Calculations on an O atom (bonded to 4 Zn; 3.03 Å from the defect) at interstitial H (charge -1; as a hydroxyl; nearest metals Zn at 2.2 Å, Zn at 2.4 Å, Zn at 2.4 Å, Zn at 2.5 Å and Zn at 2.6 Å) in amorphous Ga-Zn-O with Ga:Zn = 1:2 with r²SCAN (remark: not checked against measurements; a learned potential made the glass; metals trap two of the electrons, and in HSE06 such forms are almost never as stable as charge +1; includes a lasting rearrangement of the glass; without the cell's charged background, about 0.2 eV higher per unit of positive charge; with the core hole its sign may differ) yield an initial-state ΔBE(O 1s) vs. the O mean in the defect-free film of -0.41 eV and an O 1s binding energy shift in the initial-state approximation, relative to the same atom without the defect of -0.24 eV.

With r²SCAN on HSE06 geometries, we obtain for the (N_C + Be_Si) complex in 4H-silicon carbide (P6_3mc) (4H polytype, charge 0, spin 1/2, on the hexagonal site of C and the hexagonal site of Si, about Cs symmetry, nucleus: C with 1 Be at 1.81 Å and 3 Si at 1.85 to 1.87 Å, 3.17 Å from the atom with the most spin, mean of 2 alike) an atomic spin population (Voronoi partitioning) of 0.065 electrons.

With PBEsol on HSE06 geometries, we obtain for Ir on Ga's site in wurtzite GaN (P63mc) (charge 0, spin 1, about Cs symmetry, nucleus: Ir with 4 N at 2.02 to 2.13 Å, part of the defect and with the most spin) (remark: transition-metal guests' couplings missed their lab check; the orbital term is left out, and may be large; the isotropic part lacks core polarization) an anisotropic ¹⁹³Ir hyperfine constant b (A∥ = a + 2b) of -15.2 MHz.

Calculations on Ru substituting for Si at the (101) twin boundary in MnP-type NiSi (one solute atom per 1.01 nm²) with RPBE (remark: not checked against measurements; may depend strongly on the coverage; the fracture surfaces are metastable) yield a free-surface minus interface segregation energy per solute atom (Rice-Wang, negative = embrittling), with the solute at its as-cleaved surface site of 0.41 eV.

With r²SCAN+rVV10, we obtain for the Mo_Ga defect in tetragonal GaAlSb2 (P-4m2) (alloy with ordered site occupancies) a molybdenum Bader net charge at a total defect charge of +1 of 0.60 e.

Calculations on the gas-phase protolysis Co(acac)2 + (CH3)2NNH2 → Co(CH3N(CH3)NH)(acac) + Hacac (Hacac: acetylacetone (enol), acac: acetylacetonate) with collision-limit rate theory on r²SCAN-D4//ωB97X-D3(BJ) (remark: the same calculation in ωB97M-V missed its lab check on rates; no saddle was found, and the real rate may be far lower; a ground state's spin is unsure) yield a common logarithm of an upper bound on the second-order rate coefficient in cm³ molecule⁻¹ s⁻¹ at 100 °C in the infinite-pressure limit of -25.1, a common logarithm of an upper bound on the second-order rate coefficient in cm³ molecule⁻¹ s⁻¹ at 200 °C in the infinite-pressure limit of -21.4, a common logarithm of an upper bound on the second-order rate coefficient in cm³ molecule⁻¹ s⁻¹ at 300 °C in the infinite-pressure limit of -19.1 and a common logarithm of an upper bound on the second-order rate coefficient in cm³ molecule⁻¹ s⁻¹ at 400 °C in the infinite-pressure limit of -17.4.

With r²SCAN molecular dynamics, we obtain for one impact of a neutral 25 eV C atom on pristine monoclinic HfO2(-111) (normal incidence, impact parameters 0.80 Å to O (1.2 Å deep) and 1.59 Å to Hf (1.2 Å deep), slab at 0 K, depth measured from the topmost host atom, positive inward) (remark: the total energy wasn't well conserved; one trajectory, not a mean) a projectile KE after 17.5 fs of 13.36 eV, a projectile KE after 20.3 fs of 11.47 eV, a projectile KE after 38.9 fs of 5.50 eV, a projectile KE after 73 fs of 2.19 eV, a projectile KE after 109 fs of 1.92 eV and a projectile KE after 203.5 fs of 0.34 eV.

With harmonic transition-state theory on optB88-vdW//rev-vdW-DF2, we obtain for the reaction Ru(Me-amd)2(CO)2* → Ru(Me-amd)2(CO)* + CO* on Ru(0001) precovered with 15.7 Zn per nm² (1.59 nm² cell, Me-amd: N,N'-dimethylacetamidinate) (remark: the same calculation in rev-vdW-DF2 missed its lab check on clean surfaces' barriers; may be too fast, as any rise to the separated fragments isn't counted) a log10(k_f/s⁻¹) at 200 °C of -2.5, a log10(k_f/s⁻¹) at 300 °C of -0.3, a log10(k_f/s⁻¹) at 400 °C of 1.2 and a log10 of the reactive sticking probability at 300 °C of -12.6.

With ωB97M-V//ωB97X-D3(BJ), we obtain for the reactant complex of the gas-phase protolysis AlH(CH3)2 + (CH3)2NNH2 → AlH(CH3N(CH3)NH)(CH3) + CH4 (singlet) (remark: not checked against measurements) an enthalpy minus the summed enthalpies of the isolated reactants, all at 298 K of -120.0 kJ/mol.

With r²SCAN, we obtain for an O atom (bonded to 4 Zn; 3.78 Å from the defect) at interstitial H (charge +1; as a hydroxyl; nearest metals Zn at 2.4 Å, Zn at 2.4 Å, Zn at 2.5 Å, Zn at 2.5 Å and Zn at 2.7 Å) in amorphous Ga-Zn-O with Ga:Zn = 1:5 (remark: not checked against measurements; a learned potential made the glass; without the cell's charged background, about 0.2 eV higher per unit of positive charge; with the core hole its sign may differ) an initial-state ΔBE(O 1s) vs. the O mean in the defect-free film of 0.18 eV and an O 1s binding energy shift in the initial-state approximation, relative to the same atom without the defect of 0.04 eV.

Calculations on an O atom (bonded to 1 Ga and 2 Zn; to 2 Ga and 2 Zn without the defect; 3.01 Å from the defect) at an O vacancy holding two H (charge 0; as two H on metals; the missing O was bonded to 1 In, 1 Ga and 2 Zn; nearest metals Zn at 1.9 Å, Zn at 2.0 Å, In at 2.2 Å, Ga at 2.3 Å and Ga at 3.6 Å) in amorphous In-Ga-Zn oxide (In:Ga:Zn = 1:4:1) with r²SCAN (remark: such values missed their lab check; a learned potential made the glass; includes a lasting rearrangement of the glass) yield a C_Q (e²qQ/h) of ¹⁷O of -2.29 MHz and an asymmetry η_Q of the quadrupole coupling tensor of 0.23.

With rev-vdW-DF2, we obtain for AlH(CH3)2 on Al/Ni-terminated NiAl(110) with preadsorbed Cp (2.4 nm⁻²) (periodic surface cell of 1.64 square nanometres) (remark: this method missed its lab check on clean surfaces; the layer rearranges into a higher form than its reference, and a lower one may exist; the search may have missed a lower arrangement of the layer; the clean surface's cell may differ in width) a shift in adsorption energy vs. the clean surface (positive if weaker) of 0.04 eV.

With DD-PBE0 on HSE06 geometries, we obtain for Fe on Y's site in cubic Y2O3 (Ia-3) (charge +1, spin 2, on the Y site with 6 O at a mean 2.28 Å, about Ci symmetry, nucleus: Fe with 6 O at 1.94 to 2.26 Å, part of the defect and with the most spin) (remark: transition-metal guests' couplings missed their lab check; the orbital term is left out, and may be large) an isotropic ⁵⁷Fe hyperfine coupling constant A_iso of -12.9 MHz and an anisotropic ⁵⁷Fe hyperfine coupling constant b (A∥ = a + 2b) of 2.67 MHz.

Calculations on an O atom (neighbours Ga at 1.81 Å (which has 5 O), Ga at 1.84 Å (4 O), Zn at 2.06 Å (4 O)) in amorphous Ga-Zn-O with Ga:Zn = 1:1 (melt-quench model no. 3, without defects) with r²SCAN (remark: not checked against measurements; a learned potential made the glass) yield an initial-state ΔBE(O 1s) vs. the O mean in the defect-free film of -0.57 eV.

With r²SCAN, we obtain for a recoil event initiated on the sulfur sublattice of tungsten disulfide (2H phase, W coordination 3, 150 atoms, 0 K, r2SCAN+rVV10 a and c, Miller-Bravais recoil direction [-1 0.04 0.96 0.42], 4° from the nearest bond, impact parameter 0.2 Å relative to the W atom 2.4 Å ahead, one trajectory, recoil energy 17.2 eV) (remark: not checked against measurements) a trajectory maximum of E_pot − E_pot(perfect crystal) of 15.04 eV.

With TASK, we obtain for Zn substituting for Si near the a-SiO2/a-InGaZnO4 interface (a-SiO2 side, 0.8 Å from interface 2, site with 4 O nearest neighbors) (remark: one site in one model; includes a wider rearrangement of the stack; involves a charge at which the stack's own anions bond to each other; not converged with the cell's size; the same calculation in HSE06 missed its lab check) an effective correlation energy U (negative for negative-U behavior), charge state -1 of 0.26 eV.